Simulation summary

Calculations on a surface W atom (bonded to H and 10 W, and to N of the adsorbate; 0.2 Å above the adsorbate-free surface's top heavy atom) beside reacted Ti(NMe2)4 (split into C8H23N4Ti (on W) and H (on W)) on clean W(110) (coverage 0.88 per nm²) with r2SCAN on r2SCAN+rVV10 geometries (remark: other products may be lower) yield a Bader charge on W in the ground state of 0.34 e and a Bader charge on core-ionised W, counting the hole's positive charge of -0.24 e.

Calculations on a surface W atom (bonded to 2 N; 0.4 Å below the surface's top heavy atom; one of 8 alike) of bare tetragonal W2N(001), of the β-Mo2N type with r2SCAN on r2SCAN+rVV10 geometries (remark: the surface is metastable, as it has a lower form) yield a Bader charge on W in the ground state of 0.65 e and a Bader charge on core-ionised W, counting the hole's positive charge of 0.16 e.